First-principles data

aqueous Y-O scission with F⁻ as the etching species (YF2(H2O)-OY(OH)2(H2O) cluster for Y2O3), 3 further explicit waters, etchant at 1 mol/L, a path on which the metal first binds the new group by ωB97M-V/SMD//B3LYP-D4 (remark: this method missed its lab check; the metal has fewer neighbors than in many solids, so may react far more easily than its film; the metal may hold too few waters; ωB97M-V's barriers on metals are below measured ones; forms with a further bridge, which can be much lower, were left out) → gas-phase electronic contribution to the activation free energy at 25 °C 34.8 kJ/mol, implicit-solvent correction to the activation free energy at 25 °C 17.8 kJ/mol, ΔZPE term of the free-energy barrier ΔG‡ at 25 °C -5.2 kJ/mol, thermal enthalpy contribution to the Gibbs free energy of activation at 25 °C -1.0 kJ/mol, −TΔS‡ at 25 °C 0.0 kJ/mol
Si-N cleavage reaction in silicon nitride wet etching by aqueous OH⁻ (model cluster SiF3-N(SiH3)2), 3 further explicit waters, etchant at 1 mol/L, associative path by ωB97M-V/SMD//B3LYP-D4 (remark: this method missed its lab check; ωB97M-V's Si-N barriers are far below those from measured etch rates) → gas-phase electronic contribution to the activation free energy at 25 °C 109.6 kJ/mol, implicit-solvent correction to the activation free energy at 25 °C -16.0 kJ/mol, ΔZPE term of the free-energy barrier ΔG‡ at 25 °C -14.1 kJ/mol, thermal enthalpy contribution to the Gibbs free energy of activation at 25 °C -4.0 kJ/mol, −TΔS‡ at 25 °C 9.8 kJ/mol
the aqueous cleavage of the Si-N bond of Si(NHSiH3)3-NH2 (a cluster model of silicon nitride) by water (helped by ethylenediamine), 3 further explicit waters, etchant at 1 mol/L, associative path by ωB97M-V/SMD//B3LYP-D4 (remark: this method missed its lab check; ωB97M-V's Si-N barriers are far below those from measured etch rates) → gas-phase electronic contribution to the activation free energy at 25 °C -15.9 kJ/mol, implicit-solvent correction to the activation free energy at 25 °C 7.4 kJ/mol, ΔZPE term of the free-energy barrier ΔG‡ at 25 °C 9.8 kJ/mol, thermal enthalpy contribution to the Gibbs free energy of activation at 25 °C -5.0 kJ/mol, −TΔS‡ at 25 °C 67.5 kJ/mol
splitting of Si(CH3)2F–OSiH3 (a cluster mimicking low-k organosilica) at the Si–O bond by H3PO4 under aqueous conditions, 3 further explicit waters, etchant at 1 mol/L, associative path by ωB97M-V/SMD//B3LYP-D4 (remark: this method missed its lab check) → gas-phase electronic contribution to the activation free energy at 25 °C -6.5 kJ/mol, implicit-solvent correction to the activation free energy at 25 °C 32.9 kJ/mol, ΔZPE term of the free-energy barrier ΔG‡ at 25 °C 2.0 kJ/mol, thermal enthalpy contribution to the Gibbs free energy of activation at 25 °C -5.1 kJ/mol, −TΔS‡ at 25 °C 66.5 kJ/mol
oxidative attack of aqueous HO2⁻ on the Ge–Si bond of the GeH2(SiH3)–SiH3 cluster model of SiGe, 1 further explicit water, etchant at 1 mol/L, multistep oxidation by ωB97M-V/SMD//B3LYP-D4 (remark: this method missed its lab check; with so few waters the separated reactants lie too high, so the etchant seems too reactive; ωB97M-V's barriers for Ge and SiGe are far above those from measured etch rates) → gas-phase electronic contribution to the activation free energy at 25 °C 32.2 kJ/mol, implicit-solvent correction to the activation free energy at 25 °C 2.8 kJ/mol, ΔZPE term of the free-energy barrier ΔG‡ at 25 °C -4.2 kJ/mol, thermal enthalpy contribution to the Gibbs free energy of activation at 25 °C -1.6 kJ/mol, −TΔS‡ at 25 °C 5.1 kJ/mol
wet-etch step in which HCl in water breaks the Ga-As bond of the GaAs cluster model Ga(OH)2(H2O)-AsH2, 3 further explicit waters, etchant at 1 mol/L, its parts already together, direct path with no adduct by ωB97M-V/SMD//B3LYP-D4 (remark: this method missed its lab check; a lower path may exist; the metal has fewer neighbors than in many solids, so may react far more easily than its film; the metal may hold too few waters; ωB97M-V's barriers on metals are below measured ones) → gas-phase electronic contribution to the activation free energy at 25 °C 155.7 kJ/mol, implicit-solvent correction to the activation free energy at 25 °C -44.4 kJ/mol, ΔZPE term of the free-energy barrier ΔG‡ at 25 °C -20.2 kJ/mol, thermal enthalpy contribution to the Gibbs free energy of activation at 25 °C 0.7 kJ/mol, −TΔS‡ at 25 °C -1.2 kJ/mol
oxidation of the Ge–H bond in the Ge cluster model GeH(GeH3)2-H by H2O2 in aqueous solution, 6 further explicit waters, etchant at 1 mol/L, one-step oxidation by ωB97M-V/SMD//B3LYP-D4 (remark: this method missed its lab check; B3LYP-D4 and ωB97M-V disagree, so the saddle may be misplaced; probably too high, as this functional overestimates saddles with a long O-O bond; ωB97M-V's barriers for Ge and SiGe are far above those from measured etch rates) → gas-phase electronic contribution to the activation free energy at 25 °C 128.6 kJ/mol, implicit-solvent correction to the activation free energy at 25 °C -7.1 kJ/mol, ΔZPE term of the free-energy barrier ΔG‡ at 25 °C -10.0 kJ/mol, thermal enthalpy contribution to the Gibbs free energy of activation at 25 °C 5.2 kJ/mol, −TΔS‡ at 25 °C 42.9 kJ/mol
breaking of the Ga-O bond in [Ga(OH)3-OSi(OH)3]⁻ (a model cluster for gallium silicate) by H3PO4 in aqueous solution, 3 further explicit waters, etchant at 1 mol/L, a path on which the metal first binds the new group by ωB97M-V/SMD//B3LYP-D4 (remark: this method missed its lab check; the metal has fewer neighbors than in many solids, so may react far more easily than its film; the metal may hold too few waters; ωB97M-V's barriers on metals are below measured ones; forms with a further bridge, which can be much lower, were left out) → gas-phase electronic contribution to the activation free energy at 25 °C 143.1 kJ/mol, implicit-solvent correction to the activation free energy at 25 °C -104.0 kJ/mol, ΔZPE term of the free-energy barrier ΔG‡ at 25 °C -9.1 kJ/mol, thermal enthalpy contribution to the Gibbs free energy of activation at 25 °C -0.6 kJ/mol, −TΔS‡ at 25 °C 1.6 kJ/mol
aqueous cleavage of the Hf-O bond of Hf(OH)3-OAl(OH)2(H2O) (a cluster model of doped or mixed HfO2) by water, 3 further explicit waters, in pure water, hydrolysis by ωB97M-V/SMD//B3LYP-D4 (remark: this method missed its lab check; the metal has fewer neighbors than in many solids, so may react far more easily than its film; the metal may hold too few waters; ωB97M-V's barriers on metals are below measured ones; forms with a further bridge, which can be much lower, were left out) → gas-phase electronic contribution to the activation free energy at 25 °C 83.6 kJ/mol, implicit-solvent correction to the activation free energy at 25 °C -25.6 kJ/mol, ΔZPE term of the free-energy barrier ΔG‡ at 25 °C 1.4 kJ/mol, thermal enthalpy contribution to the Gibbs free energy of activation at 25 °C -4.7 kJ/mol, −TΔS‡ at 25 °C 9.7 kJ/mol
aqueous cleavage of the Ge-Si bond of Ge(OSiH3)3-SiH3 (a cluster model of SiGe under its native oxide) by F⁻, 3 further explicit waters, etchant at 1 mol/L, associative path by ωB97M-V/SMD//B3LYP-D4 (remark: this method missed its lab check; B3LYP-D4 and ωB97M-V disagree, so the saddle may be misplaced; ωB97M-V's barriers for Ge and SiGe are far above those from measured etch rates) → gas-phase electronic contribution to the activation free energy at 25 °C 10.9 kJ/mol, implicit-solvent correction to the activation free energy at 25 °C 74.2 kJ/mol, ΔZPE term of the free-energy barrier ΔG‡ at 25 °C 8.3 kJ/mol, thermal enthalpy contribution to the Gibbs free energy of activation at 25 °C -6.3 kJ/mol, −TΔS‡ at 25 °C 72.8 kJ/mol
aqueous-phase scission by HF of the Al–N linkage in the [Al(OH)3–NH2]⁻ cluster representing AlN in basic solution, 3 further explicit waters, etchant at 1 mol/L, a path on which the metal first binds the new group by ωB97M-V/SMD//B3LYP-D4 (remark: this method missed its lab check; the metal has fewer neighbors than in many solids, so may react far more easily than its film; the metal may hold too few waters; ωB97M-V's barriers on metals are below measured ones) → gas-phase electronic contribution to the activation free energy at 25 °C 46.9 kJ/mol, implicit-solvent correction to the activation free energy at 25 °C -24.3 kJ/mol, ΔZPE term of the free-energy barrier ΔG‡ at 25 °C -7.8 kJ/mol, thermal enthalpy contribution to the Gibbs free energy of activation at 25 °C 2.0 kJ/mol, −TΔS‡ at 25 °C -5.2 kJ/mol
the aqueous cleavage of the Si-Si bond of SiH(SiH3)2-SiH3 (a cluster model of silicon) by F⁻ with NH4⁺, 3 further explicit waters, etchant at 1 mol/L, its parts already together, associative path by ωB97M-V/SMD//B3LYP-D4 (remark: this method missed its lab check) → gas-phase electronic contribution to the activation free energy at 25 °C 116.5 kJ/mol, implicit-solvent correction to the activation free energy at 25 °C -49.5 kJ/mol, ΔZPE term of the free-energy barrier ΔG‡ at 25 °C 0.5 kJ/mol, thermal enthalpy contribution to the Gibbs free energy of activation at 25 °C 2.7 kJ/mol, −TΔS‡ at 25 °C 48.5 kJ/mol
the aqueous cleavage of the Zn-O bond of Zn(OH)(H2O)2-OGa(OH)2(H2O) (a cluster model of an oxide of In, Ga, Zn or Sn, such as IGZO or ITO) by HF with H3O⁺, 3 further explicit waters, etchant at 1 mol/L, its parts already together, a path on which the metal first binds the new group by ωB97M-V/SMD//B3LYP-D4 (remark: this method missed its lab check; the metal has fewer neighbors than in many solids, so may react far more easily than its film; the metal may hold too few waters; ωB97M-V's barriers on metals are below measured ones; forms with a further bridge, which can be much lower, were left out) → gas-phase electronic contribution to the activation free energy at 25 °C 4.3 kJ/mol, implicit-solvent correction to the activation free energy at 25 °C 15.0 kJ/mol, ΔZPE term of the free-energy barrier ΔG‡ at 25 °C 2.3 kJ/mol, thermal enthalpy contribution to the Gibbs free energy of activation at 25 °C -4.6 kJ/mol, −TΔS‡ at 25 °C 9.5 kJ/mol
Si–Si oxidation in Si(OH)2F–SiH3 (Si cluster model) by CH3COOOH(aq), 3 further explicit waters, etchant at 1 mol/L, multistep oxidation by ωB97M-V/SMD//B3LYP-D4 (remark: this method missed its lab check) → gas-phase electronic contribution to the activation free energy at 25 °C -4.2 kJ/mol, implicit-solvent correction to the activation free energy at 25 °C 4.2 kJ/mol, ΔZPE term of the free-energy barrier ΔG‡ at 25 °C 7.5 kJ/mol, thermal enthalpy contribution to the Gibbs free energy of activation at 25 °C -3.9 kJ/mol, −TΔS‡ at 25 °C 61.2 kJ/mol
cleavage of the Si–O bond by HF in water for the SiF3-OGe(OH)3 cluster model of oxidized SiGe, 3 further explicit waters, etchant at 1 mol/L, associative path by ωB97M-V/SMD//B3LYP-D4 (remark: this method missed its lab check) → gas-phase electronic contribution to the activation free energy at 25 °C -11.5 kJ/mol, implicit-solvent correction to the activation free energy at 25 °C -23.9 kJ/mol, ΔZPE term of the free-energy barrier ΔG‡ at 25 °C 10.2 kJ/mol, thermal enthalpy contribution to the Gibbs free energy of activation at 25 °C -3.2 kJ/mol, −TΔS‡ at 25 °C 61.0 kJ/mol
acid hydrolysis of the Si–N bond in the silicon nitride cluster model Si(NH2)2F-NHSiH3 by H3O⁺ in aqueous solution, 1 further explicit water, etchant at 1 mol/L, associative path by ωB97M-V/SMD//B3LYP-D4 (remark: this method missed its lab check; probably overstates the barrier, as another protonated group would leave first; with so few waters the separated reactants lie too high, so the etchant seems too reactive; ωB97M-V's Si-N barriers are far below those from measured etch rates) → gas-phase electronic contribution to the activation free energy at 25 °C 106.7 kJ/mol, implicit-solvent correction to the activation free energy at 25 °C -35.0 kJ/mol, ΔZPE term of the free-energy barrier ΔG‡ at 25 °C -5.3 kJ/mol, thermal enthalpy contribution to the Gibbs free energy of activation at 25 °C -5.9 kJ/mol, −TΔS‡ at 25 °C 14.1 kJ/mol
the aqueous cleavage of the Si-O bond of Si(CH3)3-OSiH3 (a cluster model of a low-k organosilicate) by NH3, 3 further explicit waters, etchant at 1 mol/L, associative path by ωB97M-V/SMD//B3LYP-D4 (remark: this method missed its lab check) → gas-phase electronic contribution to the activation free energy at 25 °C 169.0 kJ/mol, implicit-solvent correction to the activation free energy at 25 °C -122.5 kJ/mol, ΔZPE term of the free-energy barrier ΔG‡ at 25 °C 11.1 kJ/mol, thermal enthalpy contribution to the Gibbs free energy of activation at 25 °C -2.7 kJ/mol, −TΔS‡ at 25 °C 57.0 kJ/mol
aqueous Zr–N bond scission via acid hydrolysis with H3O⁺ in a Zr(OH)3-NHZr(OH)3 cluster representing the oxidized surface of zirconium nitride, 3 further explicit waters, etchant at 1 mol/L, hydrolysis by ωB97M-V/SMD//B3LYP-D4 (remark: this method missed its lab check; rough, as its top isn't a saddle; the metal has fewer neighbors than in many solids, so may react far more easily than its film; the metal may hold too few waters; ωB97M-V's barriers on metals are below measured ones; forms with a further bridge, which can be much lower, were left out) → gas-phase electronic contribution to the activation free energy at 25 °C 68.8 kJ/mol, implicit-solvent correction to the activation free energy at 25 °C -3.3 kJ/mol, ΔZPE term of the free-energy barrier ΔG‡ at 25 °C -10.5 kJ/mol, thermal enthalpy contribution to the Gibbs free energy of activation at 25 °C 0.3 kJ/mol, −TΔS‡ at 25 °C -0.8 kJ/mol
aqueous cleavage of the B-O bond of B(OH)2-OPO(OH)2 (a cluster model of borophosphosilicate glass) by HF, 3 further explicit waters, etchant at 1 mol/L, associative path by ωB97M-V/SMD//B3LYP-D4 (remark: this method missed its lab check) → gas-phase electronic contribution to the activation free energy at 25 °C 45.6 kJ/mol, implicit-solvent correction to the activation free energy at 25 °C -17.8 kJ/mol, ΔZPE term of the free-energy barrier ΔG‡ at 25 °C -1.3 kJ/mol, thermal enthalpy contribution to the Gibbs free energy of activation at 25 °C -3.6 kJ/mol, −TΔS‡ at 25 °C 8.0 kJ/mol
the aqueous cleavage of the Ge-F bond of [GeF5-F]²⁻ by acid hydrolysis with H3O⁺, 3 further explicit waters, etchant at 1 mol/L, dissociative path by ωB97M-V/SMD//B3LYP-D4 (remark: this method missed its lab check) → gas-phase electronic contribution to the activation free energy at 25 °C -923.4 kJ/mol, implicit-solvent correction to the activation free energy at 25 °C 933.5 kJ/mol, ΔZPE term of the free-energy barrier ΔG‡ at 25 °C 4.3 kJ/mol, thermal enthalpy contribution to the Gibbs free energy of activation at 25 °C -1.3 kJ/mol, −TΔS‡ at 25 °C 54.3 kJ/mol
aqueous Si–N hydrolysis of the Si(NH2)3-NH2 cluster model of SiN_x with water as the attacking species, 3 further explicit waters, in pure water, associative path by ωB97M-V/SMD//B3LYP-D4 (remark: this method missed its lab check; ωB97M-V's Si-N barriers are far below those from measured etch rates) → gas-phase electronic contribution to the activation free energy at 25 °C 34.0 kJ/mol, implicit-solvent correction to the activation free energy at 25 °C -6.7 kJ/mol, ΔZPE term of the free-energy barrier ΔG‡ at 25 °C 5.0 kJ/mol, thermal enthalpy contribution to the Gibbs free energy of activation at 25 °C -0.9 kJ/mol, −TΔS‡ at 25 °C 43.4 kJ/mol
aqueous Si–O bond hydrolysis in the SiGe oxide cluster model SiF3-OGe(OH)3, 3 further explicit waters, in pure water, associative path by ωB97M-V/SMD//B3LYP-D4 (remark: this method missed its lab check) → gas-phase electronic contribution to the activation free energy at 25 °C -23.0 kJ/mol, implicit-solvent correction to the activation free energy at 25 °C -13.7 kJ/mol, ΔZPE term of the free-energy barrier ΔG‡ at 25 °C 10.8 kJ/mol, thermal enthalpy contribution to the Gibbs free energy of activation at 25 °C -4.8 kJ/mol, −TΔS‡ at 25 °C 57.3 kJ/mol
Si-H scission by H3PO4 (aq., SiH(SiH3)2-H cluster for Si), 3 further explicit waters, etchant at 1 mol/L, direct path with no adduct by ωB97M-V/SMD//B3LYP-D4 (remark: this method missed its lab check) → gas-phase electronic contribution to the activation free energy at 25 °C 76.5 kJ/mol, implicit-solvent correction to the activation free energy at 25 °C -11.3 kJ/mol, ΔZPE term of the free-energy barrier ΔG‡ at 25 °C -4.8 kJ/mol, thermal enthalpy contribution to the Gibbs free energy of activation at 25 °C -0.9 kJ/mol, −TΔS‡ at 25 °C 53.4 kJ/mol
HF-aided aqueous reaction of water with the SiO2 model cluster Si(OSiH3)2F-OSiH3 that breaks the Si–O bond, 3 further explicit waters, etchant at 1 mol/L, associative path by ωB97M-V/SMD//B3LYP-D4 (remark: this method missed its lab check) → gas-phase electronic contribution to the activation free energy at 25 °C 19.6 kJ/mol, implicit-solvent correction to the activation free energy at 25 °C -17.1 kJ/mol, ΔZPE term of the free-energy barrier ΔG‡ at 25 °C 2.1 kJ/mol, thermal enthalpy contribution to the Gibbs free energy of activation at 25 °C -4.9 kJ/mol, −TΔS‡ at 25 °C 70.1 kJ/mol
aqueous cleavage of the Sn-O bond of Sn(CH3)(OH)2-OSn(OH)2CH3 (a cluster model of a tin-oxo resist) by acetic acid, 3 further explicit waters, etchant at 1 mol/L, a path on which the metal first binds the new group by ωB97M-V/SMD//B3LYP-D4 (remark: this method missed its lab check; rough, as its top isn't a saddle; the metal has fewer neighbors than in many solids, so may react far more easily than its film; the metal may hold too few waters; ωB97M-V's barriers on metals are below measured ones; forms with a further bridge, which can be much lower, were left out) → gas-phase electronic contribution to the activation free energy at 25 °C 13.8 kJ/mol, implicit-solvent correction to the activation free energy at 25 °C 13.5 kJ/mol, ΔZPE term of the free-energy barrier ΔG‡ at 25 °C -4.4 kJ/mol, thermal enthalpy contribution to the Gibbs free energy of activation at 25 °C 0.5 kJ/mol, −TΔS‡ at 25 °C -1.5 kJ/mol
aqueous cleavage of the Si-Si bond of SiH-Si at a corner of a ten-atom cage cut from silicon and capped with H, as on a (111) face (a cluster model of silicon) by water, 3 further explicit waters, in pure water, associative path by ωB97M-V/SMD//B3LYP-D4 (remark: this method missed its lab check) → gas-phase electronic contribution to the activation free energy at 25 °C 136.1 kJ/mol, implicit-solvent correction to the activation free energy at 25 °C -40.5 kJ/mol, ΔZPE term of the free-energy barrier ΔG‡ at 25 °C -0.2 kJ/mol, thermal enthalpy contribution to the Gibbs free energy of activation at 25 °C -0.1 kJ/mol, −TΔS‡ at 25 °C 44.4 kJ/mol
the aqueous cleavage of the Si-O bond of SiF3-OSi(CH3)3 (a cluster model of a silylated oxide or low-k film) by acid hydrolysis with H3O⁺, 3 further explicit waters, etchant at 1 mol/L, associative path by ωB97M-V/SMD//B3LYP-D4 (remark: this method missed its lab check) → gas-phase electronic contribution to the activation free energy at 25 °C 71.8 kJ/mol, implicit-solvent correction to the activation free energy at 25 °C -75.7 kJ/mol, ΔZPE term of the free-energy barrier ΔG‡ at 25 °C 14.5 kJ/mol, thermal enthalpy contribution to the Gibbs free energy of activation at 25 °C -7.9 kJ/mol, −TΔS‡ at 25 °C 73.0 kJ/mol
the aqueous cleavage of the Si-O bond of SiF-O at a corner of the cage Si4O6, whose other corners bear H (a cluster model of SiO2) by H3PO4, 3 further explicit waters, etchant at 1 mol/L, associative path by ωB97M-V/SMD//B3LYP-D4 (remark: this method missed its lab check) → gas-phase electronic contribution to the activation free energy at 25 °C -68.4 kJ/mol, implicit-solvent correction to the activation free energy at 25 °C 42.4 kJ/mol, ΔZPE term of the free-energy barrier ΔG‡ at 25 °C 3.6 kJ/mol, thermal enthalpy contribution to the Gibbs free energy of activation at 25 °C -2.0 kJ/mol, −TΔS‡ at 25 °C 60.7 kJ/mol
F⁻-mediated hydrolysis of the Si–O linkage in the SiO2 model compound Si(OSiH3)2F-OSiH3 under aqueous conditions, 3 further explicit waters, etchant at 1 mol/L, associative path by ωB97M-V/SMD//B3LYP-D4 (remark: this method missed its lab check) → gas-phase electronic contribution to the activation free energy at 25 °C -80.8 kJ/mol, implicit-solvent correction to the activation free energy at 25 °C 58.1 kJ/mol, ΔZPE term of the free-energy barrier ΔG‡ at 25 °C 2.7 kJ/mol, thermal enthalpy contribution to the Gibbs free energy of activation at 25 °C -8.5 kJ/mol, −TΔS‡ at 25 °C 76.5 kJ/mol
ZrF3-NHZr(OH)3 + H2O reaction (aq, Zr–N cleavage, cluster model of oxidized Zr nitride surface), 3 further explicit waters, in pure water, hydrolysis by ωB97M-V/SMD//B3LYP-D4 (remark: this method missed its lab check; the metal has fewer neighbors than in many solids, so may react far more easily than its film; the metal may hold too few waters; ωB97M-V's barriers on metals are below measured ones; forms with a further bridge, which can be much lower, were left out) → gas-phase electronic contribution to the activation free energy at 25 °C 49.5 kJ/mol, implicit-solvent correction to the activation free energy at 25 °C 31.7 kJ/mol, ΔZPE term of the free-energy barrier ΔG‡ at 25 °C -3.8 kJ/mol, thermal enthalpy contribution to the Gibbs free energy of activation at 25 °C -1.1 kJ/mol, −TΔS‡ at 25 °C 1.1 kJ/mol
breaking of the Si-O bond in a cluster model of SiO2, SiF3-OSi(OH)3, on reaction with OH⁻ in the aqueous phase, 3 further explicit waters, etchant at 1 mol/L, associative path by ωB97M-V/SMD//B3LYP-D4 (remark: this method missed its lab check) → gas-phase electronic contribution to the activation free energy at 25 °C 144.7 kJ/mol, implicit-solvent correction to the activation free energy at 25 °C -74.0 kJ/mol, ΔZPE term of the free-energy barrier ΔG‡ at 25 °C -10.0 kJ/mol, thermal enthalpy contribution to the Gibbs free energy of activation at 25 °C -7.0 kJ/mol, −TΔS‡ at 25 °C 16.2 kJ/mol
the aqueous cleavage of the Ge-S bond of Ge(OH)3-SGeH3 (a cluster model of sulfur-passivated germanium) by HCl, 3 further explicit waters, etchant at 1 mol/L, its parts already together, associative path by ωB97M-V/SMD//B3LYP-D4 (remark: this method missed its lab check) → gas-phase electronic contribution to the activation free energy at 25 °C -79.9 kJ/mol, implicit-solvent correction to the activation free energy at 25 °C 101.9 kJ/mol, ΔZPE term of the free-energy barrier ΔG‡ at 25 °C -0.2 kJ/mol, thermal enthalpy contribution to the Gibbs free energy of activation at 25 °C 1.9 kJ/mol, −TΔS‡ at 25 °C 50.8 kJ/mol